DFT results

We ran DFT (PBEsol) on Hg substituting for In (site 1 of 2) in CuIn2Te4 [I-4] (1 in 10) (remark: doubtful) and found that its electronic density of states near the Fermi level (within about 0.4 eV) is 0.472 states/eV per atom.
We ran DFT (r2SCAN) on the (100) surface plane of orthorhombic cobalt copper germanide CoCuGe<sub>2</sub> [Pmn2<sub>1</sub>] (5.2 Å thick) and found that its theoretical E<sub>g</sub> is 0.0 eV.
When a neutral Fe-site vacancy in tetragonal Pt-Fe compound Pt<sub>3</sub>Fe [P4/mmm] (supercell size: 32 atoms) is calculated with DFT (PBE), the average outward breathing displacement of the defect's nearest neighbours is -0.014 Å and the maximum host-atom displacement Δr<sub>max</sub> is 0.023 Å.
We ran revPBE on the (010) surface plane of orthorhombic titanium monosilicide [Cmmm] (10.5 Å thick) and found that its theoretical E<sub>g</sub> is 0.0 eV. In experiments on bulk TiSi (Pnma), the band gap is 0 eV (metallic, no gap).
When monoclinic GeSn<sub>2</sub>SiO<sub>8</sub> [P2/m] is calculated with SevenNet-l3i5+D3(BJ) (machine-learned potential), the formation energy from the elements is -1.9 eV atom⁻¹.
When Cd3F2Br3Cl [Fmm2] is calculated with optB88-vdW, the conduction-band effective mass is 0.28 m_0.
We ran DFT-LDA on the (001) surface of MgCuAl2 [Cmcm] (14.2 Å film) and found that its electronic density of states near the Fermi level (within about 0.2 eV) is 0.360 states/eV per atom.
We ran AM05 on the (010) surface plane of monoclinic aluminum gallium arsenide AlGaAs<sub>2</sub> [Cm] (9.9 Å thick) (remark: doubtful: it includes the strain energy of another functional's geometry) and found that its surface energy per unit area is 0.6 J m⁻².
We ran PW91 on orthorhombic lutetium aluminum tantalum oxide LuAlTa<sub>2</sub>O<sub>8</sub> [Immm] and found that its conduction-band effective mass is 0.99 m_0.
When cubic scandium titanium nitride ScTi<sub>3</sub>N<sub>4</sub> [Pm-3m] is calculated with DFT (PBE), the average volume per atom is 10 A^3/atom.
We ran MACE-MPA-0+D3(BJ) (machine-learned potential) on monoclinic magnesium indium hafnium oxide MgIn<sub>6</sub>HfO<sub>12</sub> [C2] and found that its G<sub>H</sub> is 16.65 GPa, its VRH-averaged elastic modulus E is 47.23 GPa, its highest Gamma-point phonon wavenumber of the calculated cell is 706.9 cm⁻¹, its VRH Poisson's ratio is 0.418, its v<sub>L</sub> (polycrystal) is 4.461 km s⁻¹ and its v<sub>t</sub> (polycrystal) is 1.672 km s⁻¹.
We ran PBE0@PBE on the (100) surface of YNbO4 [P21] (5.2 Å film) and found that its conduction band minimum below the vacuum level is 3.1 eV.